trigonal BaSr2FeSn2O9 (P-3m1, No. 164) / HISS / magnetic moment: 0.3 μB per atom
CoPt3 (R-3m), (11-20) surface, 8.2 Å film / HSE06 / magnetic moment: 0.9 μB per atom
cubic MnIrCoAl (F-43m, No. 216), (110) facet, film thickness 4.1 Å / PBEsol+SOC (remark: doubtful) / magnetic moment: 1.0 μB per atom
orthorhombic KSr2RuO5 (Immm, No. 71) / PBEsol (remark: not the ground state) / magnetic moment: 0.3 μB per atom
tetragonal Fe2B, (101) facet, film thickness 6.4 Å / PBEsol / magnetic moment: 1.4 μB per atom
tetragonal Ti5Ga3 (I4/mcm, No. 140), (101) facet, film thickness 11.1 Å / PBEsol / magnetic moment: 0.2 μB per atom
tetragonal CoNi4Cu (P4/mmm, No. 123), (101) facet, film thickness 9.6 Å / HSE06 (remark: doubtful: the cells may be in different spin or electronic states, so their differences needn't come from the stated change) / magnetic moment: 0.9 μB per atom
monoclinic ScCr2Te4 (C2/m, No. 12), (110) facet, film thickness 11.3 Å / TM / magnetic moment: 1.0 μB per atom
cubic K3CrH6 (Fm-3m, No. 225) / HSE06 / magnetic moment: 0.3 μB per atom
Co2Pd2Ni5 (C2/m), (100) surface, 5.1 Å film / PBEsol / magnetic moment: 0.9 μB per atom
monoclinic Mn2CrCo6Ge3 (C2/m, No. 12) / N12 / magnetic moment: 1.2 μB per atom
tetragonal PuPt2Si2 (P4/nmm, No. 129) / HSE06 (remark: not the ground state) / magnetic moment: 1.1 μB per atom